Simulation summary

At the MS-B86bl level, MgSr in Pm-3m, #221 shows a V/N of 38.1 Å^3/atom.